| compound | symmetry | case | functional | remark | result |
|---|---|---|---|---|---|
| HgCd4S3Se2 | Imm2 | - | r2SCAN | - | average electron effective mass 0.10 m_e |
| Zr6SiSb2 | P-62m | - | PBEsol | without LO-TO splitting | highest optical phonon frequency at Γ 422 1/cm |
| MnCu2NiTe4 | P-42m | - | PET-OMat-S (machine-learned potential) | - | formation enthalpy -0.1 eV per atom |
| Mo2NbVSe8 | Pmm2 | - | r2SCAN | - | calculated band gap 0.0 eV |
| SnWS4 | R3m | - | r2SCAN+rVV10 | without LO-TO splitting | highest optical phonon frequency at Γ 412 1/cm |
| Ni3Pd | I4/mmm | magnetic ordering: ferromagnetic | PBEsol | - | a 3.589 angstrom; c 14.33 angstrom; theoretical density 10.17 g/cc; avg. NN distance rNN 2.535 angstrom |
| SrAuO2 | P4/mmm | - | r2SCAN | doubtful: two programs disagree under PBEsol | avg. NN distance rNN 2.264 angstrom; average nearest-neighbor distance at the 4-coordinate Au site 2.116 angstrom |
| YbGa2Al2 | I4/mmm | - | r2SCAN | - | theoretical density 6.357 g/cc; avg. NN distance rNN 2.649 angstrom |
| Ca2HfTiO6 | I4/m | +2.4% uniaxial deformation along [100] | QSGW | - | calculated Eg^dir 5.795 eV |
| MnFe11Ir4 | Pm-3m | biaxial ε∥ = +0.8%, (001) plane | OFR2 | - | density of states N(E) averaged over approximately EF ± 0.4 eV 0.811 states/eV per atom; degree of spin polarisation around EF 13.64 %; maximum local spin moment 2.920 μB; total energy per atom referenced to zero strain 1.273 meV/atom; average of the two in-plane principal stresses (tension taken as positive) 2.365 GPa |
| Zn4HgS2Te3 | Cm | - | Stillinger-Weber (force field) | - | G_VRH 27.93 GPa; Young's modulus (Voigt–Reuss–Hill average) 74.51 GPa; Poisson's ratio (Hill) 0.334; longitudinal wave velocity of the polycrystalline aggregate 4.379 km/s; speed of sound (shear waves, polycrystal) 2.187 km/s; Debye temperature (elastic) 247.0 K |
| Ga2AlN2P | Imm2 | - | LDA (VWN) | doubtful: the gap is so narrow that the bands may be crossed or inverted | calculated Eg^dir 0.249 eV |
| In4AlP2Sb3 | C2 | under +3.6% shear between [001] and [010] | HSE06 | - | calculated Eg^dir 0.885 eV; direction-averaged hole mass mh (harmonic mean) 0.139 m_e |
| SrCa7Ni4 | P1 | +4.5% biaxial strain in the (100) plane | r2SCAN+rVV10 | - | density of states N(E) averaged over approximately EF ± 0.4 eV 0.814 states/eV per atom |
| CHI3 | P63 | under 8 GPa pressure | TASK | - | average electron effective mass 0.44 m_e |
| La3Pd4Cd4 | Immm | - | PBEsol | - | formation enthalpy -0.6 eV per atom |